Computed values

Calculations on an O atom (bonded to 4 In; 3.56 Å from the defect) at interstitial H (charge -1; as H on metal; nearest metals In at 1.9 Å, In at 2.3 Å, In at 2.9 Å, Ga at 3.1 Å and Ga at 3.4 Å) in amorphous indium gallium zinc oxide with an atomic ratio of In:Ga:Zn = 10:1:1 with HSE06 on r²SCAN geometries (remark: such values missed their lab check; a learned potential made the glass; usually not the lowest form at this charge) yield a ¹⁷O NMR quadrupolar coupling parameter C_Q of 1.85 MHz.